Calculated properties

## CaCdGe2O6 (space group R3)
HSE06 results
calculated energy band gap: 4.22 eV